Calculated properties

At the r²SCAN level, orthorhombic LiTlSnO₄ (Imma) shows a theoretical band gap Eg of 1.7 eV.

According to r²SCAN, Na4TeO5 (P-1) has a theoretical band gap Eg of 2.9 eV.

At the HSE06 level, cubic LiCu₃HfS₄ (P4̄3m) shows a theoretical band gap Eg of 3.2 eV.

At the r²SCAN level, OsO2 (Fm-3m) shows a theoretical band gap Eg of 1.4 eV.

According to HSE06, LiMoF4 (P2/c) has a theoretical band gap Eg of 4.3 eV.

According to r2SCAN+rVV10, hexagonal Bi₂Ge₂Te₅ has a theoretical band gap Eg of 0.7 eV.

At the r²SCAN level, NaLi3MoO5 (P-1) shows a theoretical band gap Eg of 3.3 eV.

According to HSE06, Cs2BiInBr6 (I4/m) has a theoretical band gap Eg of 1.4 eV.